Calculations on KMoO2(AsO4) (Pnma) with r²SCAN yield a root mean square displacement (RMSD) of As along the crystallographic a axis at 298 K of 0.075 Å, an As rms displacement from equilibrium along b, ⟨u_b²⟩^(1/2), at 298 K of 0.065 Å, a u_rms,∥c(As, 298 K) of 0.083 Å, a root mean square displacement (RMSD) of O along the crystallographic a axis at 298 K of 0.106 Å, an O rms displacement from equilibrium along b, ⟨u_b²⟩^(1/2), at 298 K of 0.110 Å and a u_rms,∥c(O, 298 K) of 0.105 Å.